{"formula": "NiCl2(10-14)", "case": "top Ni atom (originally bonded to 5 Cl) carrying 2 NMe2 (the surface has 2 Cl fewer), A = 1.44 nm² per surface cell", "xc": "r²SCAN+rVV10", "Bader charge of the Ni atom [e]": 1.09, "total Bader charge of the ligands [e]": -0.83, "outward displacement of the Ni atom [Å]": 0.32, "length of the Ni atom's shortest bond to the surface [Å]": 2.37, "number of the Ni atom's remaining bonds to the surface": 3}
{"formula": "amorphous Al2O3 surface with an OH density of 7.2 nm⁻²", "case": "full inhibitor layer of ethanol (bound by EtOH + OH* → C2H5O* + H2O), A = 1.11 nm², θ = 5.4 molecules nm⁻²", "xc": "r²SCAN+rVV10", "remark": "one patch of a glass that a learned potential made; the slab has a lower form", "mean length of the O-Al bonds to the surface [Å]": 1.82, "mean Bader charge of a molecule's largest adsorbed fragment [e]": -0.87, "change in the cell's dipole moment from the uninhibited surface (positive if its positive end points outward) [e Å]": 0.18}